DFT results

Compound, Symmetry, Case, Functional, Remark, Result
"Mo diffusion in the fcc Rh matrix, away from grain boundaries", -, -, GGA-PBEsol, the same calculation in r2SCAN missed its lab check, relative stability of substitutional Mo (energy above the lowest-energy Mo state there) 0.00 eV; E(Mo_Rh + V_Rh pair) − E(most stable Mo state there) 1.97 eV
amorphous Ga-Zn-O with Ga:Zn = 1:5, -, "O atom (bonded to 4 Zn; 2.69 Å from the defect) at an O vacancy with one H 2.1 Å away (charge -1; as H on metal; the missing O was bonded to 1 Ga and 2 Zn; the metals nearest to the vacant site are Ga at 1.4 Å, Zn at 1.7 Å, Zn at 1.7 Å, Zn at 2.9 Å and Ga at 3.2 Å)", HSE06 on r2SCAN geometries, "such values missed their lab check; a learned potential made the glass; metals trap two of the electrons, and in HSE06 such forms are almost never as stable as charge +1; the sign means little, as η is near 1", ¹⁷O C_Q -1.81 MHz
"fluorinated anatase TiO2(101), with 5.2 terminal F and 5.2 bridging F per nm², after adsorbing 1.7 HF per nm²", -, "removal of one surface atom as TiF4(g), 1.16 nm² cell", rev-vdW-DF2//r2SCAN+rVV10, "not checked against measurements; a rebuilt layer, which a real surface needn't reach; an upper bound", "lowest removal energy found among the sites, with any ligands supplied by the surface 1.17 eV"
quartz (silicon(IV) oxide), No. 154, "defect pair of a substitutional Hf impurity at the Si site and a substitutional Sn impurity at the Si site, charge -1, spin 1/2, about C1 symmetry, nucleus: O with 1 Si at 1.59 Å and 1 Sn at 1.99 Å, 1.99 Å from the atom with the most spin", HSE, "a lower, rearranged state exists", oxygen-17 hyperfine interaction tensor eigenvalue closest to zero -40.6 MHz; principal component of A(¹⁷O) with the second-largest magnitude -40.9 MHz; oxygen-17 hyperfine interaction tensor eigenvalue farthest from zero -69.4 MHz; A_iso^core(¹⁷O) 6.93 MHz